| formula | symmetry | case | theory | remark | result |
|---|---|---|---|---|---|
| Hg<sub>4</sub>Zr<sub>5</sub>C<sub>2</sub>N<sub>2</sub> | P-3m1, No. 164 | (0001) surface plane | r²SCAN | on (0001), next to Hg | barrier to splitting gaseous H2 in r2SCAN 1.59 eV; transition-state energy for splitting H2 in r2SCAN 1.59 eV; energy of H2's fragments side by side in r2SCAN 1.16 eV |
| Ga<sub>6</sub>RuFe | Cmmm, No. 65 | (021) surface plane | r²SCAN | on (021), with the saddle 0.73 eV below the gas | barrier to splitting gaseous H2 in r2SCAN 0 eV |
| Pd<sub>6</sub>Ge<sub>2</sub>Bi | P-62m, No. 189 | (0001) surface plane | r²SCAN | on the Pd3Bi side of (0001), next to Pd | barrier to splitting gaseous H2 in r2SCAN 0.41 eV; barrier to splitting adsorbed H2 in r2SCAN 0.53 eV; transition-state energy for splitting H2 in r2SCAN 0.41 eV; energy of H2's fragments side by side in r2SCAN 0.27 eV |
| alpha-tungsten diphosphide | - | (20-1) surface plane | r²SCAN | on (20−1), next to P | barrier to splitting gaseous H2 in r2SCAN 0.61 eV; transition-state energy for splitting H2 in r2SCAN 0.61 eV; energy of H2's fragments side by side in r2SCAN -0.32 eV |
| orthorhombic LaInO3 | Pnma | (100) surface | r²SCAN | on (100), next to La and O | barrier to splitting gaseous H2 in r2SCAN 0.23 eV; barrier to splitting adsorbed H2 in r2SCAN 0.36 eV; transition-state energy for splitting H2 in r2SCAN 0.23 eV |
| ZrScSi<sub>3</sub>Cl | Cmcm, No. 63 | (010) surface plane | r²SCAN | on (010), next to Sc and Si | barrier to splitting gaseous H2 in r2SCAN 1.56 eV; transition-state energy for splitting H2 in r2SCAN 1.56 eV; energy of H2's fragments side by side in r2SCAN 1.56 eV |
| InSbS<sub>4</sub> | P2/m, No. 10 | (001) surface plane | r²SCAN | on (001), next to S | barrier to splitting gaseous H2 in r2SCAN 1.15 eV; energy of H2's fragments side by side in r2SCAN 0.04 eV; transition-state energy for splitting H2 in r2SCAN 1.15 eV |
| La2BiO2 | I4/mmm | (103) surface | r²SCAN | on (103), next to Bi and La | barrier to splitting gaseous H2 in r2SCAN 0.99 eV; transition-state energy for splitting H2 in r2SCAN 0.99 eV |
| SnCa<sub>6</sub>O<sub>8</sub> | Fm-3m, No. 225 | (211) surface plane | r²SCAN | on (211), with the saddle 0.11 eV below the gas | barrier to splitting gaseous H2 in r2SCAN 0 eV |
| Hf<sub>2</sub>GaAsSeS | P-4m2, No. 115 | (001) surface plane | r²SCAN | on (001), nearest to Hf and Se | barrier to splitting gaseous H2 in r2SCAN 1.88 eV; transition-state energy for splitting H2 in r2SCAN 1.88 eV; energy of H2's fragments side by side in r2SCAN 1.60 eV |
| Nb<sub>2</sub>Ba<sub>4</sub>O<sub>9</sub> | P2/c, No. 13 | (100) surface plane | r²SCAN | on (100), next to Ba and O | barrier to splitting gaseous H2 in r2SCAN 0.35 eV; barrier to splitting adsorbed H2 in r2SCAN 0.47 eV; transition-state energy for splitting H2 in r2SCAN 0.35 eV |
| Zn<sub>2</sub>MgO<sub>3</sub> | P31m, No. 157 | (10-10) surface plane | r²SCAN | on (10−10), next to Mg and O | barrier to splitting gaseous H2 in r2SCAN 0.14 eV; barrier to splitting adsorbed H2 in r2SCAN 0.34 eV; transition-state energy for splitting H2 in r2SCAN 0.14 eV; energy of H2's fragments side by side in r2SCAN 0.11 eV |
| CuSbAs<sub>2</sub> | I-42d, No. 122 | (112) surface plane | r²SCAN | on the As side of (112), next to As | barrier to splitting gaseous H2 in r2SCAN 0.75 eV; energy of H2's fragments side by side in r2SCAN -0.92 eV; transition-state energy for splitting H2 in r2SCAN 0.75 eV |
| Pd<sub>3</sub>As | I-4, No. 82 | (110) surface plane | r²SCAN | on (110), next to Pd | barrier to splitting gaseous H2 in r2SCAN 0.03 eV; barrier to splitting adsorbed H2 in r2SCAN 0.23 eV; transition-state energy for splitting H2 in r2SCAN 0.03 eV; energy of H2's fragments side by side in r2SCAN -0.39 eV |
| CuTa2S4 | Pmn21 | (001) surface | r²SCAN | on the Cu side of (001), nearest to Cu | barrier to splitting gaseous H2 in r2SCAN 0.23 eV; barrier to splitting adsorbed H2 in r2SCAN 0.71 eV; transition-state energy for splitting H2 in r2SCAN 0.23 eV; energy of H2's fragments side by side in r2SCAN 0.20 eV |
| Tl<sub>2</sub>Zr<sub>2</sub>Sc<sub>2</sub>C<sub>3</sub> | P-3m1, No. 164 | (0001) surface plane | r²SCAN | on the Sc side of (0001), nearest to Sc | barrier to splitting gaseous H2 in r2SCAN 0.14 eV |
| RbWO3 | Fd-3m | (111) surface | the study of a molecule's splitting in DFT (r²SCAN, on a path from the gas that only a learned potential relaxed) | on the first side of (111) | barrier to splitting gaseous H2 in r2SCAN 0 eV |
| W<sub>3</sub>Te<sub>3</sub>Se | R-3, No. 148 | (10-11) surface plane | r²SCAN | on (10−11), nearest to Te | barrier to splitting gaseous H2 in r2SCAN 1.73 eV |
| BiLu<sub>2</sub>O<sub>2</sub> | I4/mmm, No. 139 | (103) surface plane | r²SCAN | on (103), next to Lu and O | barrier to splitting gaseous H2 in r2SCAN 0.75 eV; barrier to splitting adsorbed H2 in r2SCAN 0.86 eV; transition-state energy for splitting H2 in r2SCAN 0.75 eV |
| W<sub>2</sub>CuLa<sub>6</sub>O<sub>13</sub>Cl<sub>5</sub> | P-1, No. 2 | (1-10) surface plane | r²SCAN | on (1−10), next to La and O | barrier to splitting gaseous H2 in r2SCAN 0.16 eV; barrier to splitting adsorbed H2 in r2SCAN 0.29 eV; transition-state energy for splitting H2 in r2SCAN 0.16 eV; energy of H2's fragments side by side in r2SCAN 0.10 eV |
| Au<sub>6</sub>NiLi | P4/mmm, No. 123 | (001) surface plane | r²SCAN | on the second side of (001), next to Au | barrier to splitting gaseous H2 in r2SCAN 0.82 eV; energy of H2's fragments side by side in r2SCAN 0.22 eV; transition-state energy for splitting H2 in r2SCAN 0.82 eV |
| Tl<sub>2</sub>Y<sub>5</sub>B<sub>8</sub> | R-3m, No. 166 | (0001) surface plane | r²SCAN | on the Y side of (0001), nearest to Y | barrier to splitting gaseous H2 in r2SCAN 0.17 eV; transition-state energy for splitting H2 in r2SCAN 0.17 eV |
| Zn<sub>6</sub>Pd<sub>4</sub>Rh<sub>4</sub>Te | P4mm, No. 99 | (001) surface plane | r²SCAN | on the Pd side of (001), with the saddle 0.30 eV below the gas | barrier to splitting gaseous H2 in r2SCAN 0 eV |
| TiMgN<sub>2</sub> | Pmc2<sub>1</sub>, No. 26 | (010) surface plane | r²SCAN | on (010), next to Mg and N | barrier to splitting gaseous H2 in r2SCAN 0.37 eV; barrier to splitting adsorbed H2 in r2SCAN 0.47 eV; transition-state energy for splitting H2 in r2SCAN 0.37 eV; energy of H2's fragments side by side in r2SCAN -0.11 eV |